First-principles data

ZrTiN [Cmmm, orthorhombic] was studied in LDA (remark: doubtful: it includes the strain energy of another functional's geometry), where its energy of mixing from Zr2N and Ti2N in the Pnnm structure equals 29.88 meV/atom.